First-principles data

the study of a defect (r²SCAN, against HSE06's band edges) run on SnNbO4 in Cm, Bi on Sn's site finished: defect formation energy E_f (E_F at midgap, most favorable chemical potentials) = -0.79 eV
HSE06 run on AlZn2LiSe4 in #121 finished: theoretical minimum direct band gap = 3.16 eV
HSE06 run on Cd2HgTe2S in #36 finished: theoretical minimum direct band gap = 1.18 eV
r²SCAN+rVV10 run on Y2P4O13 in #20 finished: formation energy = -2.9 eV per atom
r²SCAN run on La2NiGa in P21/m finished: bulk elastic modulus = 57 GPa
the study of a defect (r²SCAN+rVV10, against HSE06's band edges) run on Hg4MgSe5 in #119, lithium interstitial defect finished: defect formation energy E_f (E_F at midgap, most favorable chemical potentials) = -0.21 eV, energy to form the interstitial from its elemental reservoir at a mid-gap Fermi level = -2.09 eV
r²SCAN+rVV10 run on perovskite CaZrS3 in Pnma finished: formation energy = -2.1 eV per atom
r²SCAN+U run on CoZn2TeO6 in #15 finished: bulk elastic modulus = 132 GPa
HSE06 run on Zn27O26S in #216 finished: theoretical E_gap = 2.2 eV
r²SCAN run on V3Zn3N in Fd-3m, (111) surface finished: γ_surf = 1.8 J/m2
r²SCAN run on Pd4La3Ge4(107) slab in #71 finished: vacuum work function = 3.7 eV
RPBE run on Mo4Ta3Ti2(110) slab in #139, slab: large finished: RPBE E_ad(CO) = -2.36 eV
the study of doping limits (r²SCAN+rVV10, against HSE06's band edges) run on cadmium thiogallate (CdGa2S4) finished: n-type Fermi-level pinning position below the conduction band edge = 0.34 eV, E_F − E_V at the p-type doping limit = 1.02 eV
r²SCAN run on ZrSnNb2(PO4)6 in R3, (01-12) surface finished: γ_surf = 1.0 J/m2
r²SCAN+U run on melilite CoSr2Ge2O7(001) slab, on: cation finished: adsorption energy for NH3 bound to a cationic metal or metalloid centre = -0.83 eV
HSE06 run on In2CuAsS2 in #119 finished: theoretical minimum direct band gap = 0.67 eV
r²SCAN+rVV10 run on KCs2SbCl6 in #225 finished: net magnetic moment μ = 0.0 Bohr magnetons per atom
HSE06 run on Zr2Li6O7 in #15 finished: theoretical E_gap = 5.7 eV
an optimally tuned hybrid (PBE-based) run on parakeldyshite (Na2ZrSi2O7) in P-1 finished: tuned fraction of short-range exact exchange = 33.1 %, spread of the Wannier function used for tuning = 0.97 Å²
r²SCAN run on Sc2NbAlB8 in P6/mmm, (10-14) surface finished: γ_surf = 2.5 J/m2
r²SCAN run on zinc-blende ZnS in #216 finished: density = 4.13 g/cc, formation energy with respect to competing phases = -601 meV/atom, atomisation energy per atom = 3.18 eV per atom; vs lab value: density 4.09 g/cm³ (sphalerite), cohesive energy 609 kJ/mol (zinc blende)
r²SCAN run on orthorhombic lutetium molybdate, lithium interstitial defect finished: E_b of one added Li atom = 1.03 eV, voltage on addition of one Li atom = 1.03 V, relaxation volume Ω_rel of an interstitial lithium atom = -26.4 Å^3, net spin moment change of the simulation cell after inserting one lithium atom = 1 Bohr magnetons
r²SCAN run on Co16CuSi15 in Fm-3m finished: density = 7.07 g/cc, formation energy with respect to competing phases = 99 meV/atom, atomisation energy per atom = 5.02 eV per atom, total density of states (TDOS) at E_F = 0.15 per eV per atom
r²SCAN run on cubic Laves phase Co2Y in #227, neutral yttrium vacancy defect finished: M_tot(with vacancy) − M_tot(pristine) = 3.09 Bohr magnetons